Crystal & Theory & Remark & n-type barrier height [eV] & p-type barrier height [eV] \\
\hline
Gd$_2$BiO$_2$(001) [I4/mmm]/calcium oxide (100) [Fm-3m] interface & r2SCAN+rVV10 with HSE06 band edges & this method failed a lab check: a barrier's change between two metals on one substrate; 4f levels left out & 4.26 & 1.06 \\